With HSE, we obtain for trigonal InCuSe2 (P3m1) a calculated min. direct gap of 0.81 eV. Measurements on InCuSe2 (chalcopyrite, I-42d) find a band gap of 1.02 eV (approximate). With r²SCAN, we obtain for tetragonal PrRbTe4 (P4/nbm) (remark: 4f moments left out) a magnetic moment per atom of 0.00 μB per atom.